DFT results

PBEsol run on Zn₂Co₃O₈ (space group #186), (0001)-plane biaxial strain: +0.5% finished: magnetic moment = 0.23 μ_B/atom